Q: What does MS-PBEl give for Nb4Mo3Ir2 in P-3m1?
A: The calculated band gap is 0.00 eV.

Q: What does r²SCAN give for Ni5CuGa4 in P4/mmm (-2.4% biaxial strain in the (001) plane) (remark: doubtful)?
A: The energy relative to the unstrained cell is 3.387 meV/atom.

Q: What does MACE-MPA-0+D3(BJ) (machine-learned potential) give for C22H18N4O6S2 in P21/c (+0.5% uniaxial strain along [100])?
A: The energy relative to the unstrained cell is 0.037 meV/atom and the uniaxial stress, positive in tension is 0.213 GPa.

Q: What does HSEsol give for FeSn2 in Fddd?
A: The net moment is 0.82 μB/atom.

Q: What does GGA-PBEsol give for In5GaP5As in Pmm2?
A: The hole mass (harmonic mean over directions) is 0.112 m_e.

Task: estimate the WC result for FePd2Cu in I4/mmm (spins parallel).
Answer: calculated band gap 0.00 eV

Q: What does MACE-MPA-0 (machine-learned potential) give for GaB4P4Sb in Imm2?
A: The lowest optical phonon at the zone centre (negative if imaginary) is 82.37 cm⁻¹.

Task: estimate the r²SCAN result for Ta2W3Ti2 in R-3m (on the lattice of Ta2W3Mo2).
Answer: bulk modulus 225 GPa

Q: What does GW (G₀W₀@HSE06) give for PbHgSSe in P3m1?
A: The calculated band gap is 1.18 eV.

Task: estimate the revTPSS result for Cd2Be3O5 in I-4m2 (remark: doubtful: it includes the strain energy of another functional's geometry).
Answer: energy of formation -1.85 eV/atom

Q: What does MACE-MPA-0 (machine-learned potential) give for Sc3Nb3Rh4In6 in Amm2?
A: The bulk modulus is 110 GPa.

Q: What does HSE give for VMoRh10 in Imm2?
A: The density of states within about 0.4 eV of the Fermi level is 0.788 states/eV per atom.